1. Pd/o-HfO2/Pd stack in short circuit ((001)-oriented Pca2_1 film, (111)-oriented metal), 8-cation-layer monodomain film, abrupt interfaces, face-centered cubic palladium strained to match, cubic fluorite as the polarization reference: PBEsol with a finer k-mesh on r2SCAN+rVV10 geometries (remark: the same calculation in HSE06 missed its lab check; the electrode is strained by up to 5.3%; an electrode reconstructed) φBn at the interface where P points from the electrode into the film 2.51 eV, conduction-band offset from the electrode Fermi level (P toward the interface) 2.88 eV, hole SBH at the interface on the tail side of the polarization vector 1.91 eV, p-type Schottky barrier with polarisation pointing towards the interface 1.54 eV
2. monoclinic P21/c Hf0.5Zr0.5O2 (001) film sandwiched between short-circuited Ru(0001) electrodes, 8 cation planes thick, ordered alloy, clamped to the polar phase's lattice, twofold axis a along the polar phase's long axis, hcp Ru strained to fit the film, abrupt single-domain model: r2SCAN+rVV10 (remark: the same calculation in HSE06 missed its lab check; the electrode is strained by up to 5.9%) average electron Schottky barrier of the top and bottom interfaces 1.26 eV, ΦBp (mean of top and bottom interfaces) 3.08 eV
3. a shorted capacitor of polar (Pca21) HfO2 (001) between N-ended TaN(111) electrodes, 8 cation planes thick, rock-salt TaN strained to fit the film, abrupt single-domain model, polarization counted from cubic fluorite: LDA on r2SCAN+rVV10 geometries (remark: the same calculation in HSE06 missed its lab check; an electrode reconstructed) φBn at the interface where P points from the electrode into the film 1.47 eV, conduction-band offset from the electrode Fermi level (P toward the interface) 2.85 eV, hole SBH at the interface on the tail side of the polarization vector 2.94 eV, p-type Schottky barrier with polarisation pointing towards the interface 1.56 eV
4. Mo/o-Hf0.5Zr0.5O2/Mo stack in short circuit ((001)-oriented Pca2_1 film, (110)-oriented metal), 8 cation planes thick, ordered alloy, bcc Mo strained to fit the film, abrupt single-domain model, polarization counted from cubic fluorite, with W in place of all the outermost cations and 1 O added for each outermost cation at its top interface, polarized toward the top interface: PBEsol with a finer k-mesh on r2SCAN+rVV10 geometries (remark: the same calculation in HSE06 missed its lab check) φBn at the interface where P points from the electrode into the film 1.42 eV, conduction-band offset from the electrode Fermi level (P toward the interface) 1.16 eV, hole SBH at the interface on the tail side of the polarization vector 2.62 eV, p-type Schottky barrier with polarisation pointing towards the interface 2.89 eV
5. a shorted capacitor of wurtzite Al0.67Sc0.33N (0001) between Pt(111) electrodes, 8 cation planes thick, ordered alloy with zigzag chains of the rarer cation, fcc Pt strained to fit the film, abrupt single-domain model, with 1/3 N added for each outermost cation at its top interface, polarized away from the top interface: RPBE on r2SCAN+rVV10 geometries (remark: the same calculation in HSE06 missed its lab check) φBn at the interface where P points from the electrode into the film 2.02 eV, conduction-band offset from the electrode Fermi level (P toward the interface) 1.90 eV, hole SBH at the interface on the tail side of the polarization vector 0.93 eV, p-type Schottky barrier with polarisation pointing towards the interface 1.04 eV
6. Ir/o-ZrO2/Ir stack in short circuit ((001)-oriented Pca2_1 film, (111)-oriented metal), 8-cation-layer monodomain film, abrupt interfaces, face-centered cubic iridium strained to match, cubic fluorite as the polarization reference: LDA on r2SCAN+rVV10 geometries (remark: the same calculation in HSE06 missed its lab check; the electrode is strained by up to 6.2%) φBn at the interface where P points from the electrode into the film 2.21 eV, conduction-band offset from the electrode Fermi level (P toward the interface) 1.94 eV, hole SBH at the interface on the tail side of the polarization vector 1.60 eV, p-type Schottky barrier with polarisation pointing towards the interface 1.88 eV
7. (111)-oriented polar orthorhombic HfO2 (space group Pca2_1) between short-circuited molybdenum-terminated MoN(0001) electrodes, thickness 6 cation planes, NiAs-structured MoN strained in plane to the ferroelectric, atomically sharp interfaces, monodomain, polarization with respect to the cubic fluorite phase: LDA on r2SCAN+rVV10 geometries (remark: the same calculation in HSE06 missed its lab check; the electrode is strained by up to 5.9%) φBn at the interface where P points from the electrode into the film 1.36 eV, conduction-band offset from the electrode Fermi level (P toward the interface) 1.26 eV, hole SBH at the interface on the tail side of the polarization vector 2.92 eV, p-type Schottky barrier with polarisation pointing towards the interface 3.01 eV
8. tetragonal KNbO3(001) thin film (space group P4mm) with silver (001) top and bottom electrodes shorted together, 16 cation planes from NbO2 at the bottom to KO at the top, Ag (fcc) strained to the film's in-plane cell, sharp-interface monodomain model, P directed bottom to top after flipping spontaneously: HSE06 band edges on the r2SCAN+rVV10 line-up (remark: this method missed its lab check; sensitive to the k-mesh; carriers spilled into the film in r2SCAN+rVV10, so barriers and fields reflect a pinned band edge, not the interface) φBn at the interface where P points from the electrode into the film -0.38 eV, conduction-band offset from the electrode Fermi level (P toward the interface) 0.84 eV, hole SBH at the interface on the tail side of the polarization vector 3.29 eV, p-type Schottky barrier with polarisation pointing towards the interface 2.08 eV